| Formula | Symmetry | Case | Method | Result |
|---|---|---|---|---|
| Ca2InAlF8 | P2/m | - | DFT-r2SCAN | formation energy -3.6 eV/atom |
| Zr$_5$ZnSb$_2$ | I4/mcm, no. 140 | - | DFT-r2SCAN | permittivity at 633 nm (ε1) -3.3; permittivity at 633 nm (ε2) 14 |
| MoHC$_2$O$_3$Cl$_6$ | P$\bar{1}$, no. 2 | - | r2SCAN+U+rVV10 | nearest neighbours (H–O) 0.99 Å; nearest neighbours (C–O) 1.22 Å; nearest neighbours (C–C) 1.54 Å; nearest neighbours (Mo–O) 1.65 Å; nearest neighbours (C–Cl) 1.76 Å; nearest neighbours (H–Cl) 2.16 Å |
| Mg$_5$Ag$_4$ | I4/mmm, no. 139 | - | DFT-r2SCAN | plasma frequency 7.07 eV; rms Fermi velocity 11.5 ×10⁵ m/s; resistivity times mean free path 11.7 ×10⁻¹⁶ Ω m²; lowest plasma frequency 6.96 eV; highest plasma frequency 7.30 eV; resistivity times mean free path along best axis 11.4 ×10⁻¹⁶ Ω m² |
| Ca$_2$Y$_2$Pd$_3$ | R$\bar{3}$m, no. 166 | - | DFT-r2SCAN | resistivity times mean free path along worst axis 20.9 ×10⁻¹⁶ Ω m² |
| Sr2InSbO6 | C2/m | - | r2SCAN shifted to the HSE06 gap | refractive index at 589 nm (along b) 1.94; refractive index at 589 nm (perpendicular to the bc plane) 1.95; refractive index at 589 nm (along c) 1.97 |
| Pu(HF2)F2 | Cmcm | - | r2SCAN+U | sizes of spin moments (with spin-orbit coupling, Pu) 4.25 μB |
| Sc$_4$Pd$_5$Zn | P4/mmm, no. 123 | - | DFT-r2SCAN | states at the Fermi level per eV per atom of its element (Sc 3d) 0.62; states at the Fermi level per eV per atom of its element (Pd 4d) 0.17; states at the Fermi level per eV per atom of its element (Zn 3d) 0.004 |
| Ba$_2$NpO$_4$ | I4/mmm, no. 139 | - | r2SCAN shifted to the HSE06 gap | refractive index at 589 nm (across c) 2.04; refractive index at 589 nm (along c) 2.07 |
| Y$_6$Au$_2$Zn | Immm, no. 71 | - | DFT-r2SCAN | volume 27 Å³/atom |
| Y$_3$Ru$_2$Si$_4$ | C2/m, no. 12 | - | DFT-r2SCAN | plasma frequency 2.93 eV; rms Fermi velocity 3.76 ×10⁵ m/s; resistivity times mean free path 22.9 ×10⁻¹⁶ Ω m²; lowest plasma frequency 2.21 eV; highest plasma frequency 3.36 eV; resistivity times mean free path along best axis 18.6 ×10⁻¹⁶ Ω m² |
| Sc$_3$S | Cmcm, no. 63 | - | DFT-r2SCAN | permittivity at 633 nm (ε1) 0.35; permittivity at 633 nm (ε2) 15 |
| C$_{14}$H$_{20}$BN | P2$_1$/m, no. 11 | - | r2SCAN+rVV10 | hole mass (along b) 0.87 m_e; hole mass (at 21° from a) 22 m_e |
| ScFeP | P-62m | - | DFT-r2SCAN | absorption of a small sphere in water (400 to 700 nm) 13 μm²/μm³; absorption of a small sphere in water (700 to 1350 nm) 5.2 μm²/μm³ |
| Na2MnF5 | P21/c | - | r2SCAN+U | energy above hull 0.0 meV/atom; density 3.17 g/cm³ |
| Ra$_2$CaCu$_2$HgO$_6$ | P4/mmm, no. 123 | - | DFT-r2SCAN | energy above hull 1 meV/atom; cohesive energy 4.34 eV/atom; density 7.64 g/cm³; formation energy with spin-orbit coupling -1.825 eV/atom |
| Ba$_2$CaSi$_2$O$_6$ | R$\bar{3}$m, no. 166 | - | DFT-r2SCAN | nearest neighbours (Si–O) 1.63 Å; nearest neighbours (Ca–O) 2.28 Å; nearest neighbours (Ba–O) 2.95 Å |
| Ti$_2$MnNiPt$_2$Ga$_2$ | P$\bar{4}$m2, no. 115 | - | DFT-r2SCAN | electrons per atom (filled shells, Pt 5d) 8.9; band centre from the Fermi level (filled shells, Pt 5d) -4.50 eV; electrons per atom (filled shells, Ga 4s) 1.2; band centre from the Fermi level (filled shells, Ga 4s) -7.71 eV; electrons per atom (filled shells, Ga 4p) 2.7; band centre from the Fermi level (filled shells, Ga 4p) -3.91 eV |
| Rb$_3$CrPu$_2$Se$_6$ | C2/m, no. 12 | - | DFT-HSE06 | theoretical band gap 1.3 eV |
| HfIn$_2$ | Pnma, no. 62 | - | DFT-r2SCAN | reflectance (450 nm) 54 %; reflectance (550 nm) 54 %; reflectance (633 nm) 54 %; reflectance (650 nm) 54 % |
| La$_6$RuAu$_5$ | Immm, no. 71 | 99Ru Mössbauer effect | DFT-r2SCAN | isomer shift against Ru metal (Ru) 0.14 mm/s; quadrupole coupling (Ru) 0.03 mm/s |
| C19H13CoNO5 | C2/c | - | r2SCAN+rVV10 shifted to the HSE06 gap | refractive index at long wavelengths 1.85; electronic permittivity 3.42; refractive index at 589 nm 1.92; birefringence at long wavelengths 0.417; birefringence at 589 nm 0.504; Abbe number 15 |
| Y$_2$CoPdAl$_4$ | Amm2, no. 38 | - | DFT-r2SCAN | absorption of a small sphere in water (400 to 700 nm) 18 μm²/μm³; absorption of a small sphere in water (700 to 1350 nm) 5.6 μm²/μm³ |
| Sc6Ga2Al | Immm | - | DFT-r2SCAN | volume 22 Å³/atom |